DFT results

Crystal	Space group	System	Theory	Result
VTaO4	I-4m2	Ti substituting for V, 1 in 5	PBEsol+DMFT	largest lasting moment of a d shell in the paramagnet 2.146 μB; largest instantaneous moment of a d shell 2.362 μB
AgNiMg2	P4/mmm, No. 123	-	PBEsol+DMFT	largest lasting moment of a d shell in the paramagnet 0.086 μB; largest instantaneous moment of a d shell 0.862 μB; mass enhancement of the quasiparticles 1.184
RhCdF6	R-3, No. 148	-	PBEsol+DMFT	largest lasting moment of a d shell in the paramagnet 0.916 μB; largest instantaneous moment of a d shell 1.347 μB
Ni3PdSr2As4	P-4m2, No. 115	Sb replacing As (site 3 of 3), 12.5% Sb	PBEsol+DMFT	largest lasting moment of a d shell in the paramagnet 0.200 μB; largest instantaneous moment of a d shell 1.015 μB